Calculated properties

Crystal	Symmetry	Method	Remark	Maximum zone-center phonon frequency (no LO-TO splitting) [cm⁻¹]
trigonal Mn₂PS₆	P3̄1m	r2SCAN+rVV10	without LO-TO splitting	432
trigonal BaSnS₂O₈	P3̄	r2SCAN	has imaginary modes; without LO-TO splitting	1165